{"formula": "aqueous F⁻ attack on cluster-modeled low-k organosilicate (SiF3-CH3) with Si-C bond rupture", "case": "plus 4 explicit H2O, etchant conc. 1 M, proceeding associatively", "xc": "PBE0-D3(BJ)/SMD//B3LYP-D4", "remark": "this method missed its lab check", "Gibbs free energy of activation ΔG‡ at 25 °C for the greatest climb from the reactants or any previously reached minimum [kJ/mol]": 119.9, "log₁₀(k_TST/s⁻¹) per bond (25 °C, [etchant] = 1 M)": -8.2}
{"formula": "aqueous cleavage of the Hf-O bond of Hf(OH)3-OY(OH)2(H2O) (a cluster model of doped or mixed HfO2) by F⁻", "case": "3 additional explicit waters, etchant concentration 1 mol/L, via initial coordination of the entering group to the metal", "xc": "LC-ωPBE-D3(BJ)/SMD//B3LYP-D4", "remark": "this method missed its lab check; the metal has fewer neighbors than in many solids, so may react far more easily than its film; the metal may hold too few waters; ωB97M-V's barriers on metals are below measured ones; forms with a further bridge, which can be much lower, were left out", "Gibbs free energy of activation ΔG‡ at 25 °C for the greatest climb from the reactants or any previously reached minimum [kJ/mol]": 58.4, "log₁₀(k_TST/s⁻¹) per bond (25 °C, [etchant] = 1 M)": 2.6}
{"formula": "the aqueous cleavage of the Si-Cl bond of Si(OH)3-Cl by water (helped by HF)", "case": "3 further explicit waters, etchant at 1 mol/L, an alternative to the lowest path found, associative path", "xc": "ωB97M-V/SMD//B3LYP-D4", "remark": "this method missed its lab check", "Gibbs free energy of activation ΔG‡ at 25 °C for the greatest climb from the reactants or any previously reached minimum [kJ/mol]": 51.5}
{"formula": "the aqueous cleavage of the Si-C bond of Si(OSiH3)2(OH)-CH3 (a cluster model of a low-k organosilicate) by HF2⁻", "case": "3 further explicit waters, etchant at 1 mol/L, an alternative to the lowest path found, associative path", "xc": "PBE0-D3(BJ)/SMD//B3LYP-D4", "remark": "this method missed its lab check", "Gibbs free energy of activation ΔG‡ at 25 °C for the greatest climb from the reactants or any previously reached minimum [kJ/mol]": 167.7}
{"formula": "H3O⁺-mediated hydrolysis of the Si–O bond of Si(OCH2CH3)3-OCH2CH3 in water", "case": "plus 3 explicit H2O, etchant conc. 1 M, proceeding associatively", "xc": "r²SCAN-D4/SMD//B3LYP-D4", "remark": "this method missed its lab check; probably too high, as the hydronium must stay beside the bond", "Gibbs free energy of activation ΔG‡ at 25 °C for the greatest climb from the reactants or any previously reached minimum [kJ/mol]": 81.1, "log₁₀(k_TST/s⁻¹) per bond (25 °C, [etchant] = 1 M)": -1.4}
{"formula": "HF-mediated Si–O bond scission in the SiO2 model cluster Si(OH)2F-OSiH3 in water", "case": "plus 3 explicit H2O, etchant conc. 1 M, proceeding associatively", "xc": "PBE0-D3(BJ)/SMD//B3LYP-D4", "remark": "this method missed its lab check", "Gibbs free energy of activation ΔG‡ at 25 °C for the greatest climb from the reactants or any previously reached minimum [kJ/mol]": 45.0, "log₁₀(k_TST/s⁻¹) per bond (25 °C, [etchant] = 1 M)": 4.9}
{"formula": "Si-N bond scission by aqueous H2SO4 in Si(NHSiH3)3-NH2 (a model cluster for Si3N4)", "case": "extra explicit H2O: 3, etchant: 1 mol/L, preassociated, mechanism: associative, path: alternative to lowest found", "xc": "PBE0-D3(BJ)/SMD//B3LYP-D4", "remark": "this method missed its lab check; rough, as a constrained structure stands in for a saddle; ωB97M-V's Si-N barriers are far below those from measured etch rates", "Gibbs free energy of activation ΔG‡ at 25 °C for the greatest climb from the reactants or any previously reached minimum [kJ/mol]": 56.5}
{"formula": "aqueous Sn(OH)3-OSn(OH)3 + F⁻ reaction (Sn–O cleavage, SnO2 cluster model)", "case": "4 additional explicit waters, etchant concentration 1 mol/L, via initial coordination of the entering group to the metal", "xc": "r²SCAN-D4/SMD//B3LYP-D4", "remark": "this method missed its lab check; the metal has fewer neighbors than in many solids, so may react far more easily than its film; the metal may hold too few waters; ωB97M-V's barriers on metals are below measured ones; forms with a further bridge, which can be much lower, were left out", "Gibbs free energy of activation ΔG‡ at 25 °C for the greatest climb from the reactants or any previously reached minimum [kJ/mol]": 50.4, "log₁₀(k_TST/s⁻¹) per bond (25 °C, [etchant] = 1 M)": 4.0}
{"formula": "Si–O bond cleavage in Si(OSiH3)3-OSiH3 (a cluster model of SiO2) by HF together with H3O⁺ in aqueous solution", "case": "with 3 extra water molecules treated explicitly, 1 mol L⁻¹ preassembled etchant, via an associative pathway", "xc": "r²SCAN-D4/SMD//B3LYP-D4", "remark": "this method missed its lab check", "Gibbs free energy of activation ΔG‡ at 25 °C for the greatest climb from the reactants or any previously reached minimum [kJ/mol]": 73.2, "lg(k/s⁻¹) per bond from Eyring theory at 25 °C and c(preassociated etchant) = 1 mol/L": 0.0}
{"formula": "F⁻-induced Si–Si bond scission in the silicon model cluster Si(OH)F2–SiH3 in water", "case": "plus 3 explicit H2O, etchant conc. 1 M, proceeding associatively", "xc": "ωB97M-V/C-PCM//B3LYP-D4", "remark": "this method missed its lab check", "Gibbs free energy of activation ΔG‡ at 25 °C for the greatest climb from the reactants or any previously reached minimum [kJ/mol]": 66.5, "log₁₀(k_TST/s⁻¹) per bond (25 °C, [etchant] = 1 M)": 1.1}
{"formula": "aqueous cleavage of the P-O bond of PO(OH)2-OPO(OH)2 (a cluster model of phosphosilicate glass) by F⁻", "case": "3 further explicit waters, etchant at 1 mol/L, an alternative to the lowest path found, dissociative path", "xc": "r²SCAN-D4/SMD//B3LYP-D4", "remark": "this method missed its lab check; rough, as a constrained structure stands in for a saddle", "Gibbs free energy of activation ΔG‡ at 25 °C for the greatest climb from the reactants or any previously reached minimum [kJ/mol]": 108.7}
{"formula": "the aqueous cleavage of the Si-Si bond of SiH2(OH)-SiH2OH (a cluster model of silicon) by HF", "case": "3 further explicit waters, etchant at 1 mol/L, associative path", "xc": "DLPNO-CCSD(T)/CBS//B3LYP-D4 plus ωB97M-V/SMD solvation", "remark": "this method missed its lab check", "Gibbs free energy of activation ΔG‡ at 25 °C for the greatest climb from the reactants or any previously reached minimum [kJ/mol]": 73.8, "log₁₀(k_TST/s⁻¹) per bond (25 °C, [etchant] = 1 M)": -0.1}
{"formula": "the aqueous cleavage of the Ga-As bond of Ga(OH)2(H2O)-AsH2 (a cluster model of GaAs) by acetic acid", "case": "3 further explicit waters, etchant at 1 mol/L, a path on which the metal first binds the new group", "xc": "ωB97M-V/SMD//B3LYP-D4", "remark": "this method missed its lab check; a lower path may exist; the metal has fewer neighbors than in many solids, so may react far more easily than its film; the metal may hold too few waters; ωB97M-V's barriers on metals are below measured ones", "Gibbs free energy of activation ΔG‡ at 25 °C for the greatest climb from the reactants or any previously reached minimum [kJ/mol]": 94.4, "log₁₀(k_TST/s⁻¹) per bond (25 °C, [etchant] = 1 M)": -3.7}
{"formula": "aqueous cleavage of the Si-C bond of Si(OH)3-C2H5 (a cluster model of a low-k film, as made or after a plasma) by F⁻", "case": "plus 3 explicit H2O, etchant conc. 1 M, proceeding associatively", "xc": "PBE0-D3(BJ)/SMD//B3LYP-D4", "remark": "this method missed its lab check", "Gibbs free energy of activation ΔG‡ at 25 °C for the greatest climb from the reactants or any previously reached minimum [kJ/mol]": 167.7, "log₁₀(k_TST/s⁻¹) per bond (25 °C, [etchant] = 1 M)": -16.6}
{"formula": "HF-mediated Si–O bond scission in the SiO2 model cluster Si(OH)3-OSiF3 in water", "case": "plus 3 explicit H2O, etchant conc. 1 M, proceeding associatively", "xc": "PBE0-D3(BJ)/SMD//B3LYP-D4", "remark": "this method missed its lab check", "Gibbs free energy of activation ΔG‡ at 25 °C for the greatest climb from the reactants or any previously reached minimum [kJ/mol]": 44.5, "log₁₀(k_TST/s⁻¹) per bond (25 °C, [etchant] = 1 M)": 5.0}
{"formula": "Ge wet-etch step modeled by Ge-Ge cleavage of the Ge(GeH3)(OH)2-GeH3 cluster with HCl in water", "case": "reactants plus 3 explicit H2O, preformed etchant complex conc. 1 M, direct non-adduct route", "xc": "PBE0-D3(BJ)/SMD//B3LYP-D4", "remark": "this method missed its lab check; ωB97M-V's barriers for Ge and SiGe are far above those from measured etch rates", "ΔG‡ at 25 °C (maximum rise in G from the reactants or any prior on- or off-path minimum) [kJ/mol]": 122.7, "lg(k/s⁻¹) per bond from Eyring theory at 25 °C and c(preassociated etchant) = 1 mol/L": -8.7}
{"formula": "the aqueous cleavage of the Si-O bond of SiF3-OSiH3 (a cluster model of SiO2) by HF with acetic acid", "case": "3 further explicit waters, etchant at 1 mol/L, its parts already together, an alternative to the lowest path found, associative path", "xc": "LC-ωPBE-D3(BJ)/SMD//B3LYP-D4", "remark": "this method missed its lab check", "Gibbs free energy of activation ΔG‡ at 25 °C for the greatest climb from the reactants or any previously reached minimum [kJ/mol]": 32.2}
{"formula": "combined attack of H3PO4(aq) and H3O⁺(aq) that cleaves the Si–N bond in silicon nitride modeled as the cluster Si(OH)3-NHSiH3", "case": "with 3 extra water molecules treated explicitly, 1 mol L⁻¹ preassembled etchant, via an associative pathway", "xc": "LC-ωPBE-D3(BJ)/SMD//B3LYP-D4", "remark": "this method missed its lab check; ωB97M-V's Si-N barriers are far below those from measured etch rates", "Gibbs free energy of activation ΔG‡ at 25 °C for the greatest climb from the reactants or any previously reached minimum [kJ/mol]": 31.0, "lg(k/s⁻¹) per bond from Eyring theory at 25 °C and c(preassociated etchant) = 1 mol/L": 7.4}
{"formula": "aqueous cleavage of the Si-O bond of SiF-O at a corner of the cage Si4O6, whose other corners bear H (a cluster model of SiO2) by water", "case": "neat H₂O, associative path, 3 added explicit H₂O", "xc": "ωB97M-V/C-PCM//B3LYP-D4", "remark": "this method missed its lab check", "Gibbs free energy of activation ΔG‡ at 25 °C for the greatest climb from the reactants or any previously reached minimum [kJ/mol]": 35.3, "log10(k_Eyring/s⁻¹) per bond at 25 °C in pure water": 6.6}
{"formula": "the aqueous cleavage of the Si-Si bond of Si(SiH3)2(OH)-SiH3 (a cluster model of silicon) by HF", "case": "2 further explicit waters, etchant at 1 mol/L, associative path", "xc": "ωB97M-V/SMD//B3LYP-D4", "remark": "this method missed its lab check", "Gibbs free energy of activation ΔG‡ at 25 °C for the greatest climb from the reactants or any previously reached minimum [kJ/mol]": 105.9, "log₁₀(k_TST/s⁻¹) per bond (25 °C, [etchant] = 1 M)": -5.8, "log_10 of the per-bond second-order Eyring rate constant (M⁻¹ s⁻¹) at 25 °C in the dilute limit": -5.8}
{"formula": "Si-H bond cleavage in SiH(GeH3)2-H (SiGe cluster model) by aqueous OH⁻", "case": "plus 3 explicit H2O, etchant conc. 1 M, proceeding associatively", "xc": "ωB97M-V/C-PCM//B3LYP-D4", "remark": "this method missed its lab check", "Gibbs free energy of activation ΔG‡ at 25 °C for the greatest climb from the reactants or any previously reached minimum [kJ/mol]": 69.4, "log₁₀(k_TST/s⁻¹) per bond (25 °C, [etchant] = 1 M)": 0.6}
{"formula": "aqueous cleavage of the Zn-O bond of Zn(OH)(H2O)2-OZn(OH)(H2O)2 (a cluster model of an oxide of In, Ga, Zn or Sn, such as IGZO or ITO) by F⁻", "case": "3 additional explicit waters, etchant concentration 1 mol/L, via initial coordination of the entering group to the metal", "xc": "PBE0-D3(BJ)/SMD//B3LYP-D4", "remark": "this method missed its lab check; the metal has fewer neighbors than in many solids, so may react far more easily than its film; the metal may hold too few waters; ωB97M-V's barriers on metals are below measured ones; forms with a further bridge, which can be much lower, were left out", "Gibbs free energy of activation ΔG‡ at 25 °C for the greatest climb from the reactants or any previously reached minimum [kJ/mol]": 32.6, "log₁₀(k_TST/s⁻¹) per bond (25 °C, [etchant] = 1 M)": 7.1}
{"formula": "the aqueous cleavage of the Ti-N bond of Ti(OOH)(OH)2-NHTi(OH)3 (a cluster model of titanium nitride in peroxide) by HO2⁻ (keeping its O-O bond)", "case": "3 further explicit waters, etchant at 1 mol/L, a path on which the metal first binds the new group", "xc": "ωB97M-V/SMD//B3LYP-D4", "remark": "this method missed its lab check; the metal has fewer neighbors than in many solids, so may react far more easily than its film; the metal may hold too few waters; ωB97M-V's barriers on metals are below measured ones; forms with a further bridge, which can be much lower, were left out", "Gibbs free energy of activation ΔG‡ at 25 °C for the greatest climb from the reactants or any previously reached minimum [kJ/mol]": 28.9, "log₁₀(k_TST/s⁻¹) per bond (25 °C, [etchant] = 1 M)": 7.7}
{"formula": "rupture of the Si–O bond of Si(OH)2F-OSi(OH)3 (a molecular model of SiO2) on attack by acetic acid in water", "case": "plus 3 explicit H2O, etchant conc. 1 M, proceeding associatively", "xc": "ωB97M-V/C-PCM//B3LYP-D4", "remark": "this method missed its lab check", "Gibbs free energy of activation ΔG‡ at 25 °C for the greatest climb from the reactants or any previously reached minimum [kJ/mol]": 78.0, "log₁₀(k_TST/s⁻¹) per bond (25 °C, [etchant] = 1 M)": -0.9}
{"formula": "ethylenediamine-assisted hydrolysis of the Si–N bond in the silicon nitride cluster model Si(NH2)2F-NHSiH3 in aqueous solution", "case": "with 3 extra explicit water molecules and 1 M etchant, via an associative route other than the lowest route identified", "xc": "ωB97M-V/SMD//B3LYP-D4", "remark": "this method missed its lab check; ωB97M-V's Si-N barriers are far below those from measured etch rates", "Gibbs free energy of activation ΔG‡ at 25 °C for the greatest climb from the reactants or any previously reached minimum [kJ/mol]": 59.2}
{"formula": "aqueous cleavage of the Si-N bond of Si(OSi(OH)3)(OH)2-NHSiH3 (a cluster model of nitride with silica on it) by water (helped by H3PO4)", "case": "with 3 extra explicit water molecules and 1 M etchant, via an associative route other than the lowest route identified", "xc": "ωB97M-V/SMD//B3LYP-D4", "remark": "this method missed its lab check; ωB97M-V's Si-N barriers are far below those from measured etch rates", "Gibbs free energy of activation ΔG‡ at 25 °C for the greatest climb from the reactants or any previously reached minimum [kJ/mol]": 39.1}
{"formula": "acid hydrolysis of the Sn–O bond in the SnO2 cluster model Sn(OH)3-OSn(OH)3 by aqueous H3O⁺", "case": "extra explicit H2O: 6, etchant: 1 mol/L, reaction type: hydrolysis", "xc": "r²SCAN-D4/SMD//B3LYP-D4", "remark": "this method missed its lab check; the metal has fewer neighbors than in many solids, so may react far more easily than its film; the metal may hold too few waters; ωB97M-V's barriers on metals are below measured ones; forms with a further bridge, which can be much lower, were left out", "Gibbs free energy of activation ΔG‡ at 25 °C for the greatest climb from the reactants or any previously reached minimum [kJ/mol]": 44.0, "log₁₀(k_TST/s⁻¹) per bond (25 °C, [etchant] = 1 M)": 5.1}
{"formula": "Si–H bond cleavage in Si(OH)F2-H by OH⁻ in aqueous solution", "case": "with 3 extra explicit water molecules and 1 M etchant, via an associative route other than the lowest route identified", "xc": "ωB97M-V/SMD//B3LYP-D4", "remark": "this method missed its lab check", "Gibbs free energy of activation ΔG‡ at 25 °C for the greatest climb from the reactants or any previously reached minimum [kJ/mol]": 93.2}
{"formula": "aqueous cleavage of the Si-O bond of Si(CH2Cl)(OH)2-OSiH3 (a cluster model of a low-k film or a silane's monolayer) by water (helped by H3PO4)", "case": "with 3 extra explicit water molecules and 1 M etchant, via an associative route other than the lowest route identified", "xc": "LC-ωPBE-D3(BJ)/SMD//B3LYP-D4", "remark": "this method missed its lab check", "Gibbs free energy of activation ΔG‡ at 25 °C for the greatest climb from the reactants or any previously reached minimum [kJ/mol]": 95.5}
{"formula": "oxidation of the Si-Si bond in the silicon cluster model Si(OH)3-SiH3 by H2O2 in aqueous solution", "case": "microsolvated by 2 additional H2O, c(etchant) = 1 mol/L, oxidation in multiple steps", "xc": "DLPNO-CCSD(T)/CBS//B3LYP-D4 plus ωB97M-V/SMD solvation", "remark": "this method missed its lab check", "Gibbs free energy of activation ΔG‡ at 25 °C for the greatest climb from the reactants or any previously reached minimum [kJ/mol]": 88.0, "log₁₀(k_TST/s⁻¹) per bond (25 °C, [etchant] = 1 M)": -2.6}
{"formula": "splitting of the Si–Si linkage in Si(SiH3)F2-SiH3 (a molecular model of silicon) by the combined action of two HF in water", "case": "with 3 extra water molecules treated explicitly, 1 mol L⁻¹ preassembled etchant, via an associative pathway", "xc": "DLPNO-CCSD(T)/CBS//B3LYP-D4 plus ωB97M-V/SMD solvation", "remark": "this method missed its lab check", "Gibbs free energy of activation ΔG‡ at 25 °C for the greatest climb from the reactants or any previously reached minimum [kJ/mol]": 104.1, "lg(k/s⁻¹) per bond from Eyring theory at 25 °C and c(preassociated etchant) = 1 mol/L": -5.4}
{"formula": "aqueous-phase reaction between HF2⁻ and SiH2(OSiH3)–OSiH3 (hydrogen silsesquioxane cluster model) that breaks the Si–O bond", "case": "plus 3 explicit H2O, etchant conc. 1 M, proceeding associatively", "xc": "ωB97M-V/C-PCM//B3LYP-D4", "remark": "this method missed its lab check", "Gibbs free energy of activation ΔG‡ at 25 °C for the greatest climb from the reactants or any previously reached minimum [kJ/mol]": 47.5, "log₁₀(k_TST/s⁻¹) per bond (25 °C, [etchant] = 1 M)": 4.5}